DFT (r2SCAN) gives OsZr2Si2 [#127] a reflectance at 450 nm of 46 %, a reflectance at 550 nm of 49 %, a reflectance at 633 nm of 53 % and a reflectance at 650 nm of 53 %.